Co2 Ni2 Pd1 (#107), (110) surface plane, 3.5-Å-thick slab | MACE-MPA-0 (machine-learned potential) | surface energy per unit area: 1.95 J/m²
Al2AsSb (R3m), (11-20) surface, 10.6 Å film | GGA-PBE | surface energy per unit area: 0.55 J/m²
Be1 O1 (#136), (001) surface plane, 12.1-Å-thick slab | PBE+D3 (remark: doubtful: it includes the strain energy of another functional's geometry) | surface energy per unit area: 2.12 J/m²
Au1 Pd1 Sn2 (#164), (11-20) surface plane, 4.2-Å-thick slab | GGA-PBE (remark: doubtful: it includes the strain energy of another functional's geometry) | surface energy per unit area: 0.72 J/m²
MgZn4O5 (I4/mmm), (110) surface, 6.4 Å film | GGA-PBEsol | surface energy per unit area: 0.80 J/m²
Mo1 Ni4 Re1 (#12), (100) surface plane, 11.5-Å-thick slab | GGA-PBEsol (remark: doubtful: it includes the strain energy of another functional's geometry) | surface energy per unit area: 3.24 J/m²
Al2 In1 P3 (#44), (100) surface plane, 4.0-Å-thick slab | LDA (remark: doubtful: it includes the strain energy of another functional's geometry) | surface energy per unit area: 0.81 J/m²
B1 ScN, (001) surface plane, 11.3-Å-thick slab | GGA-PBE | surface energy per unit area: 1.17 J/m²
B20 CoSi, (001) surface plane, 6.6-Å-thick slab | WC (remark: doubtful: it includes the strain energy of another functional's geometry) | surface energy per unit area: 2.34 J/m²
ordered Sn0.75Si0.25 (#122), (110) surface plane, 11.2-Å-thick slab | rev-vdW-DF2 (remark: doubtful: it includes the strain energy of another functional's geometry) | surface energy per unit area: 0.53 J/m²
ordered Ga0.5Al0.5N (#156), (11-20) surface plane, 9.5-Å-thick slab | GGA-PBEsol (remark: doubtful: it includes the strain energy of another functional's geometry) | surface energy per unit area: 2.14 J/m²
roquesite (CuInS2), (110) surface plane, 7.8-Å-thick slab | GGA-PBE (remark: doubtful: it includes the strain energy of another functional's geometry) | surface energy per unit area: 0.49 J/m²
Cs1 Cu1 O1 (#63), (100) surface plane, 8.9-Å-thick slab | GGA-PBEsol | surface energy per unit area: 0.23 J/m²
P1 Ru1 Zr1 (#62), (010) surface plane, 7.7-Å-thick slab | PET-MAD-S 1.6 (machine-learned potential) | surface energy per unit area: 2.45 J/m²
Ba1 Pb1 S2 (#166), (11-20) surface plane, 6.5-Å-thick slab | GGA-PBE (remark: doubtful: it includes the strain energy of another functional's geometry) | surface energy per unit area: 0.65 J/m²
Cr2 Tl1 (#139), (100) surface plane, 6.1-Å-thick slab | GGA-PBEsol (remark: doubtful) | surface energy per unit area: 1.14 J/m²
CoNiB2 (C2/m), (100) surface, 7.2 Å film | GGA-PBE (remark: doubtful: it includes the strain energy of another functional's geometry) | surface energy per unit area: 2.16 J/m²
Hg1 In2 (#139), (100) surface plane, 5.1-Å-thick slab | GGA-PBE (remark: doubtful: it includes the strain energy of another functional's geometry) | surface energy per unit area: 0.50 J/m²
C3 Nb1 Ta2 (#164), (10-10) surface plane, 5.4-Å-thick slab | PET-OMat-S (machine-learned potential) | surface energy per unit area: 3.05 J/m²
Al2 N1 P1 (#160), (11-20) surface plane, 5.2-Å-thick slab | GGA-PBE | surface energy per unit area: 0.75 J/m²
Mg1 O1 (#225), (110) surface plane, 14.9-Å-thick slab | GGA-PBE | surface energy per unit area: 2.14 J/m²; vs experimental value: Mg1 O1 (Fm-3m): surface energy = 1.2 J/m² (experimental)
rock salt RbBr, (110) surface plane, 19.4-Å-thick slab | SevenNet-l3i5 (machine-learned potential) | surface energy per unit area: 0.17 J/m²
Cd3 Se1 Te2 (#44), (010) surface plane, 20.6-Å-thick slab | Stillinger-Weber (force field) | surface energy per unit area: 0.61 J/m²
hexagonal Na3P, (0001) surface plane, 4.4-Å-thick slab | MACE-MPA-0 (machine-learned potential) | surface energy per unit area: 0.34 J/m²
Ca1 P2 Pd2 (#139), (100) surface plane, 6.2-Å-thick slab | GGA-PBE (remark: doubtful: it includes the strain energy of another functional's geometry) | surface energy per unit area: 1.02 J/m²
Ir1 Ru2 (#164), (0001) surface plane, 19.7-Å-thick slab | PET-OMat-S (machine-learned potential) | surface energy per unit area: 2.75 J/m²
α-MoSi2 (I4/mmm), (001) surface, 3.9 Å film | SevenNet-l3i5 (machine-learned potential) | surface energy per unit area: 1.25 J/m²
C1 In2 S1 (#160), (11-20) surface plane, 5.7-Å-thick slab | GGA-PBEsol | surface energy per unit area: 0.94 J/m²
GaAlO3 (R3c), (11-20) surface, 9.8 Å film | PBE+D3(BJ) (remark: doubtful: it includes the strain energy of another functional's geometry) | surface energy per unit area: 2.08 J/m²
InGaPAs (R3m), (11-20) surface, 4.1 Å film | GGA-PBE | surface energy per unit area: 0.36 J/m²
As3 B1 In2 (#156), (11-20) surface plane, 6.0-Å-thick slab | PBEsol+D3 (remark: doubtful: it includes the strain energy of another functional's geometry) | surface energy per unit area: 0.43 J/m²
Al1 Ge1 Na1 (#129), (100) surface plane, 6.3-Å-thick slab | RPBE (remark: doubtful: it includes the strain energy of another functional's geometry) | surface energy per unit area: 0.51 J/m²